Simulation summary

When rhombohedral Ni₃C is calculated with DFT-HSE06 (remark: without LO-TO splitting), the top optical phonon is 699 cm⁻¹.
We ran HSE06+D3(BJ) on WV3S8 in P-6m2 (remark: without LO-TO splitting) and found that its top optical phonon is 491 cm⁻¹.
When TiSn₂ in #140 is calculated with PET-MAD-S 1.6 (machine-learned potential) (remark: doubtful; without LO-TO splitting), the top optical phonon is 285 cm⁻¹.
When stannite Cu₂CdSnS₄ (uniaxial strain ε = +3.6% along [100]) is calculated with PET-MAD-S 1.6 (machine-learned potential) (remark: without LO-TO splitting), the top optical phonon is 327 cm⁻¹.